Computed values

Formula, Symmetry, Method, Result
Co3Ac4NaO12, No. 204, r²SCAN+U, average Bader volume of Na 5.9 Å^3; average Bader volume of Co 6.8 Å^3; average Bader volume of Ac 19.8 Å^3; average Bader volume of O 11.5 Å^3
orthorhombic perovskite CoTbO3, -, r²SCAN+U, average Bader volume of Tb 12.8 Å^3; average Bader volume of Co 7.1 Å^3; average Bader volume of O 10.5 Å^3
AgPd4V, No. 47, DFT-r2SCAN, average Bader volume of V 10.4 Å^3; average Bader volume of Pd 16.1 Å^3; average Bader volume of Ag 15.3 Å^3
CuAgAu3, C2/m, DFT-r2SCAN, average Bader volume of Cu 11.7 Å^3; average Bader volume of Ag 15.3 Å^3; average Bader volume of Au 18.6 Å^3
ZnCuNi2, No. 139, DFT-r2SCAN, average Bader volume of Ni 11.5 Å^3; average Bader volume of Cu 11.1 Å^3; average Bader volume of Zn 10.8 Å^3
KNaLi2S2O8, No. 19, DFT-r2SCAN, average Bader volume of K 19.6 Å^3; average Bader volume of Na 9.0 Å^3; average Bader volume of Li 3.1 Å^3; average Bader volume of S 3.5 Å^3; average Bader volume of O 17.0 Å^3
PdNi3La4, No. 25, DFT-r2SCAN, average Bader volume of La 23.9 Å^3; average Bader volume of Ni 21.9 Å^3; average Bader volume of Pd 26.4 Å^3
Li3PrSb2, P-3m1, DFT-r2SCAN, average Bader volume of Li 3.9 Å^3; average Bader volume of Pr 23.2 Å^3; average Bader volume of Sb 50.6 Å^3
Co3MnO8, P63mc, r²SCAN+U, average Bader volume of Co 6.6 Å^3; average Bader volume of Mn 6.8 Å^3; average Bader volume of O 11.0 Å^3
Cu2Sr2O5, No. 46, DFT-r2SCAN, average Bader volume of Sr 15.9 Å^3; average Bader volume of Cu 9.7 Å^3; average Bader volume of O 13.2 Å^3
AgRh2Si, No. 123, DFT-r2SCAN, average Bader volume of Rh 15.8 Å^3; average Bader volume of Ag 16.1 Å^3; average Bader volume of Si 8.5 Å^3
V4CrCo, P4/mmm, DFT-r2SCAN, average Bader volume of V 11.8 Å^3; average Bader volume of Cr 13.5 Å^3; average Bader volume of Co 14.8 Å^3
MnLuF5, No. 15, r²SCAN+U, average Bader volume of Lu 12.0 Å^3; average Bader volume of Mn 10.9 Å^3; average Bader volume of F 17.0 Å^3
VZnCl4, No. 10, r²SCAN+U+rVV10, average Bader volume of Zn 10.2 Å^3; average Bader volume of V 11.1 Å^3; average Bader volume of Cl 26.6 Å^3
beta-AlLi, No. 227, DFT-r2SCAN, average Bader volume of Li 3.7 Å^3; average Bader volume of Al 28.2 Å^3
CuLaCaS3, No. 62, DFT-r2SCAN, average Bader volume of Ca 13.6 Å^3; average Bader volume of La 20.6 Å^3; average Bader volume of Cu 13.0 Å^3; average Bader volume of S 26.7 Å^3